Simulation summary

| crystal | space group | case | theory | remark | result | measured |
|---|---|---|---|---|---|---|
| ordered Ga0.25Sc0.75N | P-43m | - | AM05 | - | m_e* 0.36 mₑ | - |
| PbS | Fm-3m | in the PbSe lattice | r2SCAN+rVV10 | - | computed minimum direct energy gap 0.912 eV | unstrained PbS (rocksalt, Fm-3m): smallest direct gap 0.41 eV (300 K) |
| ordered W0.5Mo0.5SSe | P-6m2 | -0.5% (0001) biaxial strain | r2SCAN+D3(BJ)-ATM | - | volume 19.3 A^3/atom | - |
| ZnPb3O4 | P4/mmm | - | LDA | - | formation enthalpy -1.10 eV/atom | - |
| BaInP | I41md | at 4.5 GPa | optB86b-vdW | - | volume 27.2 A^3/atom | - |
| VNaO2 | C2/m | - | PET-OMat-S (machine-learned potential) | doubtful: the cell is unstable against strain in DFT | Voigt–Reuss–Hill shear modulus 51.32 GPa; Young's modulus (Voigt–Reuss–Hill average) 133.4 GPa; ν (Hill average) 0.300; polycrystalline longitudinal sound velocity 6.720 km s⁻¹; transverse acoustic velocity v_T in polycrystalline form 3.594 km s⁻¹; θ_D^el 536.3 K | - |
| stannite SnZnCu2S4 | - | +1.6% uniaxial deformation along [001], cell otherwise fixed | LDA | doubtful: the gap is so narrow that the bands may be crossed or inverted | computed VBM–CBM gap 0.09 eV | - |
| ordered Mg0.5Zn0.5Se | P3m1 | - | vdW-DF-cx | - | lowest ω_opt(Γ) (< 0 if imaginary) 55.56 1/cm | - |